Compound & Symmetry & System & Method & Remark & Result \\
\hline
GaS & R$\bar{3}$m & $\mathrm{Cr_{S}}$, 25% Cr & DD-r²SCANH & doubtful & net spin magnetization integrated over the cell 0.080 μB; maximum atom-resolved spin moment 0.335 μB \\
HfNbCr4 & F-43m & - & HSE06 & - & density of states within about 0.4 eV of the Fermi energy 0.409 states/eV per atom \\
Y$_6$SiTe$_3$S$_2$ & C2/m & $\mathrm{V_{Y}}$ (q = 0) (site 2 of 2), 36-atom cell, from the pure elements & HSE06 & doubtful: it includes the strain energy of another functional's geometry & defect formation enthalpy ΔH$_f$ 2.14 eV \\
V$_4$CrMn & P4/mmm & (110) surface, 8.1 Å film & r2SCAN & - & calculated bandgap energy 0.00 eV \\
Ti$_4$Pt$_5$Zn & P4/mmm & (110) surface, 7.9 Å film & SevenNet-l3i5 (machine-learned potential) & - & γ$_{surf}$ 1.29 J m-2 \\
Ba2SrIn & I-4 & - & PBEsol & - & E$_f$ -0.22 eV per atom \\
Mo2 Re1 Se6 & Cm, No. 8 & 2D sheet, 1 layer & r²SCAN+SOC & doubtful: it includes the strain energy of another functional's geometry & E$_f$ -0.52 eV per atom \\
TiSn2PtS8 & P2/m & - & r²SCAN+D3(BJ) & - & density of states within about 0.4 eV of the Fermi energy 0.158 states/eV per atom \\
La$_2$Ni$_2$Sn & P4/mbm & - & PET-OMat-S (machine-learned potential) & - & B$_0$ 67 GPa \\
VMoF$_6$ & R$\bar{3}$ & - & r²SCAN-L & doubtful & calculated widest band gap in the vicinity of the Fermi level 0.583 eV \\
MgCdTe2 & Pmc21 & (110) surface, 4.0 Å film & HSE06 & - & calculated bandgap energy 3.08 eV \\
La2YScO6 & R3 & - & r2SCAN & - & volume 15.2 Å^3/atom \\
Cu$_4$GaGe & Imma & - & HSE06 & - & E$_f$ -0.05 eV per atom \\
YCuPbS3 & Pnma & Sb substituting for Pb, 1 in 8 & HSE06 & doubtful: the cells may differ in a second way, such as a distortion that only some of them made, so their differences needn't come from the stated change & ΔE$_{sub}$ 1.93 eV \\
URhSn & P-62m & neutral Sn-on-U antisite, 27-atom cell & PBEsol+D3(BJ)-ATM & - & density of states within about 0.4 eV of the Fermi energy 1.804 states/eV per atom; spin polarisation in the vicinity of the Fermi level 73.81 %; net spin magnetization integrated over the cell 15.66 μB; maximum atom-resolved spin moment 1.829 μB \\
Ti$_2$AlC MAX phase & - & $\mathrm{Cr_{Al}}$, 1 in 8 & r2SCAN & - & density of states within about 0.4 eV of the Fermi energy 0.451 states/eV per atom; spin polarisation in the vicinity of the Fermi level 3.37 %; net spin magnetization integrated over the cell 3.787 μB; maximum atom-resolved spin moment 3.681 μB \\